Calculated properties

w-ZnO with 4.17% In and 2.08% compensating vacancies on the cation sublattice (stress-free, Zn45In2O48 SQS supercell, one configuration) was studied in DFT (LDA) (remark: the same calculation in HSE06 missed its lab check), where its theoretical bandgap (counting any defect levels) equals 0.51 eV. sub-stoichiometric tetragonal HfO2 (P42/nmc) with 3.12% uncompensated vacancies on O sites (constrained to polar-phase (111) (ε_biaxial = -2%), own most stable orientation, Hf32O62 per cell) was studied in HSE06 on r²SCAN+rVV10 geometries (remark: not checked against measurements; the tetragonal cell is distorted, and is tetragonal only on average), where its theoretical bandgap (counting any defect levels) equals 2.09 eV. Within HSE06 on r²SCAN+rVV10 geometries, wurtzite AlN with B on 4.17% of the cation sites (stress-free, one quasi-random Al46B2N48 cell) (remark: this method missed its lab check) is found to have a theoretical bandgap (counting any defect levels) of 5.66 eV. vanadium pentafluoride (space group Pnma) was studied in r²SCAN+rVV10//rev-vdW-DF2 (remark: has imaginary modes; on a k-mesh that can miss the band edges), where its theoretical bandgap equals 3.18 eV. Within HSE06 on r²SCAN+rVV10 geometries, zinc blende AlN co-doped with 4.17% Be and 4.17% Hf on the cation sites (stress-free, Al44Be2Hf2N48 SQS supercell, one configuration) (remark: this method missed its lab check) is found to have a theoretical bandgap (counting any defect levels) of 3.84 eV. rutile-phase TiO2 containing 1 V in place of Ti and 1 N in place of O per 8 formula units (space group Cm, lowest-energy configuration sampled, fully relaxed at zero pressure) was studied in DD-PBE0 on r²SCAN+rVV10 geometries (remark: not checked against measurements), where its theoretical bandgap equals 2.73 eV. Within HSE06 on r²SCAN+rVV10 geometries, Ce-substituted Pca2₁ HfO2, 6.25% of cation sites (0% biaxially strained (111) film, disorder represented by a single Hf30Ce2O64 SQS, concerted polarization flip via Pbcm as the oxygens pass between cations from one side of their plane to the other) is found to have a theoretical bandgap (at the transition state) of 3.94 eV. polar orthorhombic (Pca21) Hf0.5Zr0.5O2 with Sc on 6.25% of the cation sites and compensating vacancies on 1.56% of the O sites ((001) film at -3% biaxial strain, one quasi-random Hf15Zr15Sc2O63 cell) was studied in HSE06 on r²SCAN+rVV10 geometries (remark: not checked against measurements), where its theoretical bandgap (counting any defect levels) equals 5.01 eV. Within HSE06 on r²SCAN+rVV10 geometries, Hf0.5Zr0.5O2 with the monoclinic P21/c structure, Ba acceptors on 6.25% of the cation sublattice, O-site vacancies (3.12%) providing charge compensation (stress-free, Hf15Zr15Ba2O62 SQS supercell, one configuration) (remark: not checked against measurements) is found to have a theoretical bandgap (counting any defect levels) of 5.43 eV. Sr-substituted polar orthorhombic HfO2 with Sr on 3.12% of cation sites and 1.56% of the O sites vacant to compensate it (epitaxially strained to the (111) plane of the polar phase at +3% biaxial strain, in its own lowest-energy orientation, single Hf31SrO63 SQS) was studied in HSE06 on r²SCAN+rVV10 geometries (remark: not checked against measurements), where its theoretical bandgap (counting any defect levels) equals 5.34 eV. Within HSE06 on r²SCAN+rVV10 geometries, perovskite-type CaTiO3 ((110) film at +2% biaxial strain, space group Pna21) (remark: not checked against measurements) is found to have a theoretical bandgap of 4.16 eV. Si-substituted Pca2₁ HfO2, 6.25% of cation sites (epitaxially strained to the (111) plane of the polar phase at -2% biaxial strain, in its own lowest-energy orientation, single Hf30Si2O64 SQS) was studied in HSE06 on r²SCAN+rVV10 geometries (remark: not checked against measurements), where its theoretical bandgap (counting any defect levels) equals 6.14 eV. Within rev-vdW-DF2 with spin-orbit coupling, H-WSTe on MoSe2 (bilayer, AbA BaB, S-W-Te bottom to top) (site letters run upward, cations lowercase and anions uppercase, layers constrained to equal in-plane lattice constants) (remark: not checked against measurements) is found to have a theoretical bandgap of 0.54 eV. Within DFT (LDA), ZrO2 with the monoclinic P21/c structure, In acceptors on 6.25% of the cation sublattice, O-site vacancies (1.56%) providing charge compensation (epitaxially strained to the (111) plane of the polar phase at +2% biaxial strain, in its own lowest-energy orientation, single Zr30In2O63 SQS) (remark: not checked against measurements) is found to have a theoretical bandgap (counting any defect levels) of 3.21 eV. Within HSE06 on r²SCAN+rVV10 geometries, rock salt GaN with Zn on 16.7% of the cation sites and Hf on 16.7% of the cation sites (stress-free, one quasi-random Ga32Zn8Hf8N48 cell) (remark: this method missed its lab check) is found to have a theoretical bandgap (counting any defect levels) of 2.60 eV. Within HSE06 on r²SCAN+rVV10 geometries, rock salt AlN with Zn on 25% of the cation sites and Ti on 25% of the cation sites (stress-free, one quasi-random Al24Zn12Ti12N48 cell) (remark: this method missed its lab check) is found to have a theoretical bandgap (counting any defect levels) of 1.99 eV.